DFT results

We ran DFT-PBEsol on TiZrHfN3 in No. 156 (ε_biax = +1.5% in the (0001) plane) and found that its energy relative to the unstrained structure is 6.926 meV atom⁻¹ and its average in-plane stress (tensile positive) is 6.847 GPa.
We ran DFT (LDA) on a sheet of BO2N (+1% uniaxial strain in its plane, at right angles to a shortest lattice vector, other dimensions held) and found that its energy relative to the unstrained structure is 0.595 meV atom⁻¹ and its in-plane uniaxial stress (+ tensile, − compressive) is 1.423 N/m.
When thortveitite-type dimanganese diphosphate (ε_biax = +1% in the (100) plane) is calculated with SevenNet-0 (machine-learned potential), the energy relative to the unstrained structure is 1.262 meV atom⁻¹ and the average in-plane stress (tensile positive) is 1.690 GPa.
When Sc3BSn in No. 221 (ε_[111] = -2%, uniaxial) is calculated with DFT-PBEsol, the energy relative to the unstrained structure is 3.979 meV atom⁻¹ and the σ (uniaxial, tension positive) is -3.147 GPa.
We ran DFT-PBE on GaCuSeTe in No. 9 (ε_biax = -1% in the (100) plane) and found that its energy relative to the unstrained structure is 1.874 meV atom⁻¹ and its average in-plane stress (tensile positive) is -1.158 GPa.
When VTiZrN in No. 187 (ε_biax = -1% in the (0001) plane) is calculated with PET-OMAD-S (machine-learned potential), the energy relative to the unstrained structure is 2.846 meV atom⁻¹ and the average in-plane stress (tensile positive) is -3.287 GPa.
We ran PET-OMAD-S (machine-learned potential) on TiO2 (titanium(IV) oxide) in No. 227 (ε_biax = -2.25% in the (110) plane) and found that its energy relative to the unstrained structure is 6.816 meV atom⁻¹ and its average in-plane stress (tensile positive) is -1.949 GPa.
When VNbTaN3 in No. 174 ((0001) biaxial strain, ε∥ = -4.5%, ε⊥ = 0) is calculated with PET-MAD-S 1.6 (machine-learned potential), the energy relative to the unstrained structure is 96.54 meV atom⁻¹ and the average in-plane stress (tensile positive) is -35.35 GPa.
We ran DFT-PBEsol on SnHfSi2O8 in No. 119 (ε_biax = +1% in the (110) plane) and found that its energy relative to the unstrained structure is 2.094 meV atom⁻¹ and its average in-plane stress (tensile positive) is 3.114 GPa.
We ran DFT-PBEsol on Mg4Cd3S4Se3 in No. 160 (ε_biax = +1.2% in the (11-20) plane) and found that its energy relative to the unstrained structure is 1.718 meV atom⁻¹ and its average in-plane stress (tensile positive) is 1.006 GPa.
When MgSiAs2O8 in No. 38 (ε = +2% along [010], all other strain components zero) is calculated with DFT-r2SCAN, the energy relative to the unstrained structure is 3.675 meV atom⁻¹ and the σ (uniaxial, tension positive) is 5.677 GPa.
We ran DFT-PBE on orthorhombic tridymite (SiO2) in C2221 (+2% biaxial strain in the (001) plane, other dimensions held) and found that its energy relative to the unstrained structure is 2.184 meV atom⁻¹ and its average in-plane stress (tensile positive) is 1.295 GPa.
When ordered Zr0.5Ti0.5O2 in No. 13 ((010) biaxial strain, ε∥ = +2%, ε⊥ = 0) is calculated with DFT-PBEsol, the energy relative to the unstrained structure is 11.26 meV atom⁻¹ and the average in-plane stress (tensile positive) is 7.224 GPa.
We ran DFT-PBE on SnCSi6 in No. 111 ((001) biaxial strain, ε∥ = -1.5%, ε⊥ = 0) and found that its energy relative to the unstrained structure is 5.971 meV atom⁻¹ and its average in-plane stress (tensile positive) is -3.352 GPa.
When CoFeLi2P2 in No. 115 (ε_biax = +0.5% in the (001) plane) is calculated with CHGNet 0.3.0 (machine-learned potential), the energy relative to the unstrained structure is 0.136 meV atom⁻¹ and the average in-plane stress (tensile positive) is 0.515 GPa.
When Cd7S5Se2 in No. 160 (ε = +2% along [1-100], all other strain components zero) is calculated with Stillinger-Weber (force field), the energy relative to the unstrained structure is 3.521 meV atom⁻¹ and the σ (uniaxial, tension positive) is 2.190 GPa.
We ran PET-OMat-S (machine-learned potential) on HfSi2N4 in No. 6 (ε_[010] = -1%, uniaxial) and found that its energy relative to the unstrained structure is 1.164 meV atom⁻¹ and its σ (uniaxial, tension positive) is -3.241 GPa.
When In6PAs5 in Pm (+3% shear strain between [001] and [100]) is calculated with PBE+D4, the energy relative to the unstrained structure is 1.720 meV atom⁻¹ and the shearing stress (τ) is 0.654 GPa.
When MgGeO3 in R32 (+0.8% biaxial strain in the (11-20) plane) is calculated with rigid-ion Morse (force field), the energy relative to the unstrained structure is 1.443 meV atom⁻¹ and the average in-plane stress (tensile positive) is 2.914 GPa.
When GeBiSbTe4 in R3m (-1.5% biaxial strain in the (0001) plane) is calculated with DFT (LDA), the energy relative to the unstrained structure is 3.471 meV atom⁻¹ and the average in-plane stress (tensile positive) is -1.238 GPa.
When AlGaIn2O6 in No. 187 (ε_biax = -0.75% in the (0001) plane) is calculated with PET-OMat-S (machine-learned potential), the energy relative to the unstrained structure is 1.262 meV atom⁻¹ and the average in-plane stress (tensile positive) is -2.331 GPa.
When 4H-germanium (sheared by +1.12% between the [1-100] and [0001] axes) is calculated with DFT-PBEsol, the energy relative to the unstrained structure is 0.320 meV atom⁻¹ and the shearing stress (τ) is 0.408 GPa.
We ran bond-order (force field) on ordered Cd0.2Zn0.8Te in No. 119 ((001) biaxial strain, ε∥ = +1.5%, ε⊥ = 0) and found that its energy relative to the unstrained structure is 4.004 meV atom⁻¹ and its average in-plane stress (tensile positive) is 1.437 GPa.
We ran MACE-MPA-0+D3(BJ) (machine-learned potential) on Hf2SiN4 in No. 122 (ε_biax = -1.2% in the (001) plane) and found that its energy relative to the unstrained structure is 3.821 meV atom⁻¹ and its average in-plane stress (tensile positive) is -4.194 GPa.